Calculated properties

| crystal | space group | theory | result |
|---|---|---|---|
| WV3S4Te4 | P3m1, trigonal | r2SCAN+rVV10 | mean density of states in a window of roughly ±0.4 eV centred on E_F 0.325 states/eV per atom; spin polarization near the Fermi level -18.48 %; highest spin moment of any atom 1.263 μ_B |
| InAl5N5As | P3m1, trigonal | DFT (LDA) | mean density of states in a window of roughly ±0.4 eV centred on E_F 0.127 states/eV per atom |